WNbTa2C3 (space group #160)
functional: PET-MAD-S 1.6 (machine-learned potential)
elastic constant C44: 81.84 GPa
Poisson's ratio (Hill average): 0.317
longitudinal speed of sound in a polycrystal: 5.549 km/s
transverse speed of sound in a polycrystal: 2.874 km/s
elastic Debye temperature: 418.1 K

SnCaS2 (space group #123)
functional: vdW-DF2
elastic constant C44: 21.77 GPa
Poisson's ratio (Hill average): 0.249
longitudinal speed of sound in a polycrystal: 5.059 km/s
transverse speed of sound in a polycrystal: 2.924 km/s
elastic Debye temperature: 326.3 K

Co2Mn2SiGe (space group #187)
functional: MACE-MPA-0 (machine-learned potential)
elastic constant C44: 43.89 GPa
Poisson's ratio (Hill average): 0.290
longitudinal speed of sound in a polycrystal: 5.608 km/s
transverse speed of sound in a polycrystal: 3.051 km/s
elastic Debye temperature: 443.1 K

Zn3CdSe2Te2 (space group #160)
functional: Stillinger-Weber (force field)
elastic constant C44: 22.24 GPa
Poisson's ratio (Hill average): 0.311
longitudinal speed of sound in a polycrystal: 4.123 km/s
transverse speed of sound in a polycrystal: 2.158 km/s
elastic Debye temperature: 240.5 K

HgCd2SeTe2 (space group #156)
functional: Stillinger-Weber (force field)
elastic constant C44: 18.13 GPa
Poisson's ratio (Hill average): 0.308

Mg3Ca4 (space group #148)
functional: PET-MAD-S 1.6 (machine-learned potential)
elastic constant C44: 10.52 GPa
Poisson's ratio (Hill average): 0.291
longitudinal speed of sound in a polycrystal: 4.758 km/s
transverse speed of sound in a polycrystal: 2.582 km/s
elastic Debye temperature: 266.6 K

W3TaSe7Te (space group #156)
functional: rVV10
elastic constant C44: 12.77 GPa
Poisson's ratio (Hill average): 0.261

Cd2MgS2Te (space group #156)
functional: DFT (PBEsol)
elastic constant C44: 12.22 GPa
Poisson's ratio (Hill average): 0.360
longitudinal speed of sound in a polycrystal: 3.956 km/s
transverse speed of sound in a polycrystal: 1.851 km/s
elastic Debye temperature: 206.8 K

Pd2Ni (space group I4/mmm)
functional: MEAM (force field)
elastic constant C44: 82.65 GPa
Poisson's ratio (Hill average): 0.358
longitudinal speed of sound in a polycrystal: 4.939 km/s
transverse speed of sound in a polycrystal: 2.322 km/s
elastic Debye temperature: 325.6 K

Au2Mg4Ca (space group #136)
functional: PET-MAD-S 1.6 (machine-learned potential)
elastic constant C44: 33.00 GPa
Poisson's ratio (Hill average): 0.326
longitudinal speed of sound in a polycrystal: 3.920 km/s
transverse speed of sound in a polycrystal: 1.992 km/s
elastic Debye temperature: 237.5 K

FeMgCs2H6 (space group #164)
functional: r2SCAN meta-GGA
elastic constant C44: 7.62 GPa
Poisson's ratio (Hill average): 0.255
longitudinal speed of sound in a polycrystal: 3.373 km/s
transverse speed of sound in a polycrystal: 1.933 km/s
elastic Debye temperature: 251.6 K

Nb2VMo5 (space group I4/mmm)
functional: PET-MAD-S 1.6 (machine-learned potential)
elastic constant C44: 64.14 GPa
Poisson's ratio (Hill average): 0.284